- Ga2AsPSe6Te2 (P1): DFT-LDA (remark: doubtful: it includes the strain energy of another functional's geometry) excess enthalpy over a mechanical mixture of P1 GaPSe3Te and P1 GaAsSe3Te 14.89 meV atom⁻¹